Computed values

## two-atom system of uncharged N and Xe in free space, lowest electronic state found, relative to the separate atoms
scalar-relativistic ωB97M-V results
remark: not checked against measurements
E_int at R = 3 Å: 0.085 eV
E_int at R = 3.25 Å: 0.018 eV

## gaseous Ir(PF3)⁻, singlet, anion of: (trifluorophosphine)iridium
ωB97M-V//ωB97X-D3(BJ) results
remark: a ground state's spin is unsure
S–T gap E_triplet − E_singlet (without ZPVE): 0.08 eV

## elemental ruthenium (Ru) in P63/mmc, freestanding 0.64-nm-thick (0001)-oriented thin film, 3 atomic layers, with 7.9 F atoms/nm² adsorbed in an ordered layer on the top face, 300 K, current along [11-20]
RPBE on rescaled r2SCAN geometries results
remark: not checked against measurements
ballistic Landauer conductance per unit width at μ − EF = -0.2 eV: 11.5 G₀/nm
ballistic Landauer conductance per unit width at μ − EF = -0.1 eV: 11.7 G₀/nm
ballistic Landauer conductance per unit width at μ − EF = +0.1 eV: 11.8 G₀/nm
ballistic Landauer conductance per unit width at μ − EF = +0.2 eV: 11.8 G₀/nm

## amorphous MoO3 with 4.1 OH per nm² (a model of molybdenum's native oxide), reaction O-H* + Ru(acac)3 → O-Ru(acac)2* + Hacac (Ru(acac)3 = tris(acetylacetonato)ruthenium), 1.46 nm² cell, gas at 10 Pa
transition-state theory on r2SCAN+rVV10 results
remark: this method missed its lab check on sticking probabilities; an upper limit; from a constrained structure, not a true saddle; one patch of a glass that a learned potential made; with estimated vibrations
log10 γ (γ = reaction probability per collision) at 250 °C: -2.9

## a 2-atom W cluster on α-cristobalite SiO2(101) with 4.9 Si-CH3 per nm², lowest form found, unreacted with the surface
r2SCAN+rVV10 results
remark: this method missed its lab check
formation energy per atom with respect to bulk metal: 6.11 eV
cohesive energy per atom of the adsorbed cluster, including its bonding to the surface, vs. free atoms (positive = bound): 2.24 eV

## Si(100)-(2×1), with one Br on each dimer atom, etch step (*Si)2(*SiBr)SiBr + HF(g) → (*Si)2(*SiBr)SiF + HBr(g) (HF replacing Br), 1.18 nm² cell
r2SCAN+rVV10 results
Si-F distance at the transition state (a bond that the reaction forms): 1.88 Å
Br-H distance at the transition state (a bond that the reaction forms): 1.62 Å
scissile F–H bond length in the transition structure: 1.23 Å
scissile Si–Br bond length in the transition structure: 2.65 Å
ν_imag(TS) (lower bound): 583 cm-1

## SiHCl3(ads) → SiCl3(ads) + H(ads) on CoSi(100) with mixed Co/Si termination
RPBE//rev-vdW-DF2 results
remark: it probably has a faster way to split; an earlier saddle may be higher; further bonds break past the saddle
Ea,app (from the gas-phase reactant): 0.04 eV

## Cu2 Si2 Sr1 in I4/mmm, (101) top surface, current along [010], single crystal with fully diffuse surfaces
r2SCAN + a Boltzmann size-effect model results
remark: not checked against measurements; its bulk resistivity comes from a calculation that missed its lab check
resistivity at 295 K for a film thickness of 5 nm: 26.3 μΩ-cm
resistivity at 295 K for a film thickness of 10 nm: 19.0 μΩ-cm
resistivity at 295 K for a film thickness of 20 nm: 15.1 μΩ-cm

## 3C-SiC in F-43m, Mn on C's site, charge +1, 2 unpaired electrons, Mn relaxed off the site, like an interstitial beside a vacancy, no free-carrier scattering, 1e20 defects/cm³, 300 K, relaxation-time approximation
r2SCAN + T-matrix and Boltzmann transport results
remark: this method missed its lab check on dopants that give free carriers; the defect's scattering is probably a little low; leaves out scattering by the defect's spin or reorientation; may not be converged in the phonon mesh
phonon frequency at 50% cumulative lattice thermal conductivity: 1.9 THz
phonon MFP at 50% thermal conductivity accumulation: 4400 nm

## wurtzite AlN with 25% Zn and 25% Sn on the cation sublattice, stress-free, one quasi-random Al24Zn12Sn12N48 cell
DFT (PBEsol) results
remark: the same calculation in HSE06 missed its lab check
calculated VBM–CBM gap (counting any defect levels): 0.5 eV

## Ru_i in amorphous Y2Si2O7, charge +1, Fermi level at mid-gap, mean over cells' lowest sites
r2SCAN+rVV10 on r2SCAN geometries results
remark: not checked against measurements; a learned potential made the glass
insertion energy relative to bulk Ru: 3.21 eV
solution energy relative to an isolated Ru atom: -3.46 eV

## m-ZrO2(-111) hydroxylated with 4.5 bridging OH nm⁻², reaction Ru(dmbd)(CO)3 → Ru(dmbd)(CO)2* + CO (Ru(dmbd)(CO)3 = tricarbonyl(2,3-dimethylbutadiene)ruthenium), 1.33 nm² cell
ωB97M-V//r2SCAN+rVV10 results
remark: not checked against measurements
energy change of reaction from isolated reactants to adsorbed products: 0.08 eV
ΔEr for non-interacting reactants going to non-interacting products: 0.15 eV
energy cost of desorbing the volatile by-product: 0.07 eV

## TS for the abstraction RhCl(CO)2 + SiCl3 → Rh(CO)2 + SiCl4 in the gas phase, doublet path
ωB97X-D3(BJ) results
magnitude of the imaginary vibrational frequency: 89 cm-1
rhodium–silicon interatomic distance for the additional bond joining the reactants: 2.28 Å
Mayer bond index of the additional Rh–Si bond joining the two reactants: 0.74
rhodium–chlorine interatomic distance for the additional bond joining the reactants: 2.55 Å
Mayer bond index of the additional Rh–Cl bond joining the two reactants: 0.42
Σq_Hirshfeld (atoms of reactant 1): 0.07 e

## [Ga(H2O)6]³⁺(aq) + C4H4O4²⁻(aq) ⇌ [Ga(C4H4O4)(H2O)5]⁺(aq) + H2O, ligand, in any protonation state: succinate
ωB97M-V/C-PCM//B3LYP-D4 with no outer waters results
remark: the same calculation in ωB97M-V/SMD missed its lab check
lg K for complex formation at 25 °C: 36.9

## amorphous In-Ga-Zn-O (In:Ga:Zn = 2:1:3), O atom (bonded to 2 In and 1 Ga at 1.85 to 2.14 Å), defect-free, quenched sample 2
r2SCAN with semicore states results
remark: such values missed their lab check; a learned potential made the glass
electric quadrupole coupling constant C_Q of the O-17 nucleus: 4.49 MHz

## a-InGaO (In:Ga = 2:1), O atom (bonded to 2 In and 1 Ga; 3.77 Å from the defect) at interstitial H (charge +1; as a hydroxyl; nearest metals In at 2.5 Å, In at 2.6 Å, Ga at 2.6 Å, In at 2.6 Å and In at 2.7 Å)
r2SCAN meta-GGA results
remark: not checked against measurements; a learned potential made the glass; without the cell's charged background, about 0.2 eV higher per unit of positive charge; with the core hole its sign may differ
O 1s BE shift (initial state only) vs. mean O BE of the defect-free film: -0.09 eV
ΔEB(O 1s, initial state) with respect to the same site in the defect-free cell: 0.28 eV

## Ga2O3 with an amorphous structure, O atom (bonded to 3 Ga; 3.48 Å from the defect) at an O vacancy holding one H (charge +1; as H on metal; the missing O was bonded to 3 Ga; nearest metals Ga at 1.7 Å, Ga at 1.9 Å, Ga at 2.5 Å, Ga at 3.1 Å and Ga at 3.5 Å)
LAK on r2SCAN geometries results
remark: such values missed their lab check; a learned potential made the glass
electric quadrupole coupling constant C_Q of the O-17 nucleus: 5.43 MHz

## monoclinic P21/c ZrO2 with 3.12% cation-site Ca doping and 1.56% of O sites vacant for charge compensation, clamped to the polar phase's (001) plane at +1% biaxial strain, in its own lowest orientation, one quasi-random Zr31CaO63 cell
r2SCAN meta-GGA results
remark: not checked against measurements
relative energy (polar Pca2_1 film = 0): -41.1 meV per formula unit

## gas-phase electron-impact dissociative ionization e + RuH2F → RuHF⁺ + H + 2e
ωB97M-V//ωB97X-D3(BJ) results
remark: not checked against measurements; a species has a lower, rearranged form
0 K thermochemical threshold energy: 11.34 eV

## the reaction CH2CCHCCH* → CHCCHCCH* + H* on Si-terminated PtSi(011) (axes b < a < c)
harmonic transition-state theory on RPBE//rev-vdW-DF2 results
lg(k_fwd/s⁻¹) at 200 °C: -3.8
lg(k_fwd/s⁻¹) at 300 °C: -0.9
lg(k_fwd/s⁻¹) at 400 °C: 1.2
log10 of the site-normalized backward rate constant in s⁻¹ at unit coverages, 300 °C: 2.4
log10 of the probability of reaction per surface impingement from the gas at 300 °C: 0.0

## La-doped HfO2/SiO2 dielectric stack on the (001) surface of silicon, O atom (bonded to 2 Si at 1.62 to 1.65 Å with an angle of 123°; 2.2 Å into the amorphous SiO2 from the Si/SiO2 interface at the channel's lower face) in a stack
PBEsol ΔSCF on HSE06 geometries results
remark: atoms' shifts narrowly missed their lab check; one small model of the interface
O 1s binding energy minus its mean inside the amorphous SiO2 on the top side of the channel: -0.52 eV
initial-state contribution to the O 1s core-level shift relative to the mean line position inside the amorphous SiO2 on the upper face of the channel: -0.31 eV
final-state shift ΔE_final(O 1s) from the mean line inside the a-SiO2 on the upper channel surface: -0.21 eV

## RhO2(a) → RhO(a) + O(a) on the Rh(111) facet
harmonic transition-state theory on r2SCAN+rVV10//rev-vdW-DF2 results
remark: the same calculation in rev-vdW-DF2 missed its lab check on barriers; the slab's lower magnetic state isn't used
lg(k_fwd/s⁻¹) at 200 °C: 10.7
lg(k_fwd/s⁻¹) at 300 °C: 11.1
lg(k_fwd/s⁻¹) at 400 °C: 11.4
log10 of the site-normalized backward rate constant in s⁻¹ at unit coverages, 300 °C: 12.0

## clean (111) surface of copper, reaction [CHO2]* + HfCl4 → Cl* + [CHO2]HfCl3* at a full inhibitor layer of HCOOH (bound by HCOOH → CHO2* + ½ H2; 6.7 per nm²), 1.48 nm² cell, gas at 10 Pa
transition-state theory on r2SCAN+rVV10 results
remark: not checked against measurements; the product can fall back, so it assumes a further step that takes 1 s; with estimated vibrations
base-10 logarithm of the per-site net rate in s⁻¹ at 150 °C, assuming no competing reactions: 4.1
base-10 logarithm of the per-site net rate in s⁻¹ at 250 °C, assuming no competing reactions: 4.0
base-10 logarithm of the per-site net rate in s⁻¹ at 350 °C, assuming no competing reactions: 3.6

## wurtzite GaN with 8.33% Mg and 8.33% Si on the cation sublattice, stress-free, one quasi-random Ga40Mg4Si4N48 cell, lowest unconstrained path found for polarization reversal in 48 formula units
DFT (PBEsol) results
remark: not checked against measurements
ferroelectric switching barrier: 100.1 meV per formula unit